PBEsol run on MgC2 (magnesium acetylide) (P42/mnm) finished: average volume per atom = 12.6 Å³/atom
LDA run on V4W3Mn (P4/mmm) (remark: doubtful: it includes the strain energy of another functional's geometry) finished: formation enthalpy = -0.10 eV atom⁻¹
rMS-RPBEl run on Hf2Ge (I4/mcm) finished: mean density of states in a window of roughly ±0.4 eV centred on E_F = 0.463 states/eV per atom
r2SCAN+SOC run on Sc3Ru2Ni (P4/mmm), neutral Sc on the Ru site, supercell of 24 atoms (remark: doubtful) finished: mean density of states in a window of roughly ±0.4 eV centred on E_F = 0.468 states/eV per atom